DFT results

optB88-vdW//rev-vdW-DF2 predicts that CH3CH(CH3)OH* dissociation to CH3CH(CH3)O* + H* on O/Ru(0001) with 9.8 O atoms/nm² (1.02 nm² surface supercell) (remark: the same calculation in rev-vdW-DF2 missed its lab check on clean surfaces' barriers; any barrier to entering the layer is left out) has a saddle-point energy with respect to the gaseous reactant of 0.02 eV.
rev-vdW-DF2 predicts that the fragmentation of surface-bound Mo(CO)6 into surface-bound Mo(CO)5 and CO on the (110) face of molybdenum initially covered by 9.1 CO/nm² (1.75 nm² surface supercell) (remark: this method missed its lab check on clean surfaces' barriers; any barrier to entering the layer is left out) has a saddle-point energy with respect to the gaseous reactant of -1.87 eV.
rev-vdW-DF2 predicts that the reaction IrCp(CO)2* → Ir(cyclo[CCHCHCHCH])(CO)2* + H* on Ir(111) precovered with 3.7 NH per nm² (1.61 nm² surface supercell) (remark: this method missed its lab check on clean surfaces' barriers; the layer has a lower arrangement that the search missed; the layer rearranges into a higher form than its reference, and a lower one may exist; the search may have missed a lower arrangement of the layer) has a saddle-point energy with respect to the gaseous reactant of -2.05 eV and a ΔE_a,app (covered − clean), with gas-phase reference states of 0.81 eV.
RPBE//rev-vdW-DF2 predicts that the surface reaction SiH4* → SiH3* + H* on the (111) face of NiSi with mixed Ni–Si termination and 1.9 preadsorbed OCH(CH3)CH2N(CH3)2 per nm² (1.54 nm² cell, dmap: 1-dimethylamino-2-propoxide) (remark: the layer has a lower arrangement that the search missed) has a saddle-point energy with respect to the gaseous reactant of 0.78 eV.
r²SCAN+rVV10//rev-vdW-DF2 gives the reaction Al(CH3)2Cl* → Al(CH3)Cl* + CH3* on Al/Co-terminated CoAl(110) precovered with 14.3 Al per nm² (0.91 nm² cell) (remark: the same calculation in rev-vdW-DF2 missed its lab check on clean surfaces' barriers; the slab's lower magnetic state isn't used) a saddle-point energy with respect to the gaseous reactant of -1.64 eV.
RPBE//rev-vdW-DF2 gives SiH4* → SiH3* + H* on the Si-terminated tetragonal MoSi2(112) surface with 4.0 PF3/nm² preadsorbed (1.24 nm² surface supercell) (remark: the layer has a lower arrangement that the search missed; the surface itself rearranges; counts from the reactant's rearranged layer; the top may be too high, as its layer is in a higher form than the reactant's; the search may have missed a lower arrangement of the layer) a saddle-point energy with respect to the gaseous reactant of 1.14 eV and a ΔE_a,app (covered − clean), with gas-phase reference states of 0.44 eV.
RPBE//rev-vdW-DF2 gives MoCl5* → MoCl4* + Cl* on the Si-terminated Mo3Si(110) surface with 5.9 CH3/nm² preadsorbed (1.35 nm² surface supercell) (remark: the layer rearranges into a higher form than its reference, and a lower one may exist) a saddle-point energy with respect to the gaseous reactant of 1.35 eV and a ΔE_a,app (covered − clean), with gas-phase reference states of 3.10 eV.
r²SCAN+rVV10//rev-vdW-DF2 gives HCOOH* dissociation into COOH* + H* on the Rh(111) surface at an acac coverage of 1.3 nm⁻² (1.57 nm² cell, acac: acetylacetonate) (remark: the same calculation in rev-vdW-DF2 missed its lab check on clean surfaces' barriers; any barrier to entering the layer is left out; the slab's lower magnetic state isn't used) a saddle-point energy with respect to the gaseous reactant of -0.63 eV.
optB88-vdW//rev-vdW-DF2 gives the reaction Al(acac)Cl2* → Al(acac)Cl* + Cl* on Al-terminated NiAl(100) (acac: acetylacetonate) (remark: the same calculation in rev-vdW-DF2 missed its lab check) a saddle-point energy with respect to the gaseous reactant of -3.62 eV.
r²SCAN+rVV10//rev-vdW-DF2 gives the formation of Al(CH3)Cl* and CH3* from Al(CH3)2Cl* on the Al/Sc-terminated (111) facet of Al3Sc already carrying 10.3 Sc adatoms per nm² (1.16 nm² surface supercell) (remark: the same calculation in rev-vdW-DF2 missed its lab check on clean surfaces' barriers; the barrier may be too high, as the path starts above the reactants' lowest state; may include the slab's own magnetism) a saddle-point energy with respect to the gaseous reactant of -2.49 eV.
rev-vdW-DF2 predicts that SiHCl3* → SiHCl2* + Cl* on the Si-terminated TaSi2(10-12) surface with 7.9 CH3O/nm² preadsorbed (1.53 nm² surface supercell) (remark: this method missed its lab check on clean surfaces' barriers; the layer has a lower arrangement that the search missed; the surface itself rearranges; counts from the reactant's rearranged layer; the top may be too high, as its layer is in a higher form than the reactant's; the search may have missed a lower arrangement of the layer; may include a further rebuilding of the surface; the barrier may be too low, as DFT didn't follow the whole path) has a saddle-point energy with respect to the gaseous reactant of 0.40 eV.
rev-vdW-DF2 gives the reaction Ru(CO)5* → Ru(CO)4* + CO* on Al-terminated RuAl(100) whose surface already holds 6.2 CO per nm² (1.61 nm² surface supercell) (remark: this method missed its lab check on clean surfaces' barriers; any barrier to entering the layer is left out) a saddle-point energy with respect to the gaseous reactant of -1.87 eV.